First-principles data

DFT-r2SCAN run on LaTa₂N₄ in Cmcm, neutral vacant nitrogen site (Va_N) (next to 2 Ta), 42 atoms per supercell finished: density of states N(E) averaged over approximately E_F ± 0.4 eV = 0.215 states/eV per atom
r2SCAN+SOC run on IrCu3Al6 in P3m1, (11-20) surface, 8.3 Å film finished: E_vac − E_F = 4.7 eV
DFT-r2SCAN run on LaRuIn in P31m, neutral lanthanum-on-ruthenium antisite defect (La_Ru) (next to 3 In and 6 La), pure-element reservoirs, 27-atom supercell finished: ΔE_f = 0.9 eV
MACE-MPA-0 (machine-learned potential) run on Hf₄ZrS₈Te₂ in P3m1, selenium substitutional on sulfur (Se_S) (site 2 of 8), substituted fraction x = 1/24 (remark: doubtful: it includes the strain energy of another functional's geometry) finished: substitution energy E_sub = 0.3 eV
DFT-PBEsol run on Sc₄Pt₂Ag in R3̄m, (0001) face, d_slab = 14.8 Å finished: density of states N(E) averaged over approximately E_F ± 0.2 eV = 0.798 states/eV per atom
SOGGA run on BaPtNiAl5 in Imm2, (100) surface, 10.3 Å film (remark: doubtful: it includes the strain energy of another functional's geometry) finished: γ_surf = 1.4 J m-2
MACE-MPA-0 (machine-learned potential) run on Sc₄RhInGa₂ in R3̄m finished: heat of formation = -0.6 eV per atom
PET-MAD-S 1.6 (machine-learned potential) run on Sr₄CaZn in P4/mmm finished: heat of formation = 0.0 eV per atom
BLYP run on RuCo₂Ni₃Al₆ in Pmm2 (remark: doubtful: it includes the strain energy of another functional's geometry) finished: heat of formation = -0.6 eV per atom
DFT-PBEsol run on Y₃Rh₈Ga in Cm, neutral vacant rhodium site (Va_Rh) (site 1 of 4), pure-element reservoirs, 36-atom supercell finished: ΔE_f = 1.4 eV
MS0 run on Ba₈AgAs₅ in I4̄, neutral silver-on-arsenic antisite defect (Ag_As) (site 1 of 2), pure-element reservoirs, 28-atom supercell (remark: doubtful: it includes the strain energy of another functional's geometry) finished: ΔE_f = 3.0 eV
HISS+SOC run on Cs₂SiH₆ in Fm3̄m, (110) face, d_slab = 8.9 Å finished: calculated direct gap E_g,dir = 3.690 eV